Computed values

2-atom W cluster on bare WC(0001), ending in W, lowest-energy flat-lying configuration by r²SCAN+rVV10 → minimum intra-cluster W-W bond length 2.35 Å, nearest-neighbor distance to a surface W atom 2.50 Å, total Bader charge of the cluster -0.37 e, total Hirshfeld spin moment of the cluster 0.0 μ_B, E_adh, frozen free-cluster reference (positive = bound) 9.30 eV
amorphous HfO2 with a surface OH density of 6.7 nm⁻², intact adsorbed HfCl4, at a coverage of 0.84/nm² by r²SCAN on r²SCAN+rVV10 geometries (remark: one small patch, and a learned potential made the glass) → vacuum-level shift upon adsorption (vs. the adsorbate-free surface) 1.40 eV